Computed values

compound & system & functional & remark & result \\
\hline
quartz-type GeO2 & aluminum diffusing interstitially, path: the lowest for long-range travel along one line, charge +3 & PBEsol & a rival form or path lies close; not checked against measurements & lowest principal value of the saddle's elastic dipole less the ground state's orientation average (positive if it expands the crystal) -3.4 eV; middle principal value of the saddle's elastic dipole less the ground state's orientation average (positive if it expands the crystal) -0.1 eV; highest principal value of the saddle's elastic dipole less the ground state's orientation average (positive if it expands the crystal) 1.4 eV \\
the aqueous cleavage of the B-O bond of BF2-OSi(OH)3 (a cluster model of borosilicate glass) by H2PO4⁻ & 3 further explicit waters, etchant at 1 mol/L, an alternative to the lowest path found, associative path & r²SCAN-D4/SMD//B3LYP-D4 & this method missed its lab check; rough, as a constrained structure stands in for a saddle & Gibbs energy barrier at 25 °C (largest rise from the reactants or any minimum reached first) 72.8 kJ/mol \\
a bilayer of SnSSe (S-Sn-Se from the bottom) on PtSe2 in AbC AbC stacking & sites lettered from the bottom, anions in capitals, strained to a common lattice & optB86b-vdW & not checked against measurements & electrostatic potential step (vacuum above minus below) 276.6 mV; interlayer shear mode of rigid layers 22.2 cm-1; interlayer breathing mode of rigid layers 25.7 cm-1 \\
elementary step C2H5* → CH3* + CH2* on CoSi2(110) with mixed Co/Si termination & - & harmonic transition-state theory on RPBE//rev-vdW-DF2 & - & log10 of the forward rate constant in s⁻¹ (200 °C) -2.9; log10 of the forward rate constant in s⁻¹ (300 °C) -0.1; log10 of the forward rate constant in s⁻¹ (400 °C) 1.8; log10 of the backward rate constant in s⁻¹ (300 °C, per site at unit coverages) -1.6 \\
cassiterite (SnO2) & gallium substituting for tin neighboring niobium substituting for tin (Ga(Sn)–Nb(Sn)), charge +1, spin 1/2, about Cs symmetry, nucleus: Sn with 6 O at 2.05 to 2.09 Å, 4.85 Å from the atom with the most spin, mean of 2 alike & DD-PBE0 on HSE06 geometries & - & net spin on the atom (in its Voronoi cell) 0.000 electrons \\
baddeleyite-type HfO2 & sulfur substituting for oxygen neighboring silicon substituting for hafnium (S(O)–Si(Hf)), charge +1, spin 1/2, on the O site with 4 Hf at a mean 2.20 Å, about C1 symmetry, nucleus: O with 3 Hf at 2.04 to 2.18 Å, 2.74 Å from the atom with the most spin & PBEsol on HSE06 geometries & this charge is never the stable one & isotropic ¹⁷O hyperfine coupling a -5.02 MHz; axial ¹⁷O hyperfine coupling b (A∥ = a + 2b) -2.22 MHz; quadrupole coupling eQVzz/h of ¹⁷O 1.02 MHz; net spin on the atom (in its Voronoi cell) 0.015 electrons \\
H at an interstitial site in amorphous In-Ga-Zn oxide (In:Ga:Zn = 1:1:4 at. ratio) & averaged across sites & r²SCAN + transition-state theory & a learned potential made the glass; not checked against measurements & log10 of the lowest-barrier hop's rate per second (charge +1, the proton moves to another O, at 100 °C) 5.8; log10 of the lowest-barrier hop's rate per second (charge +1, the proton moves to another O, at 250 °C) 7.8 \\
polar Pca2₁ phase of Hf0.25Zr0.75O2 with 3.12 cat.% Si & mechanically free, single Zr24Hf7SiO64 SQS, monodomain, long axis as 1, polarization as 3, sign of P taken from the fluorite reference & LDA & not checked against measurements & elastic constant C44 83 GPa; elastic constant C55 83 GPa; elastic constant C66 121 GPa \\